Computed values

Na3PaNb2N6 (No. 12) by r2SCAN + spin-orbit coupling => electronic band gap at the r2SCAN+SOC level 1.48 eV